DFT results

Within DFT-r2SCAN, Mn4CoNi3 in Fmm2, No. 42 (remark: not the ground state; doubtful) is found to have an incompressibility of 284 GPa.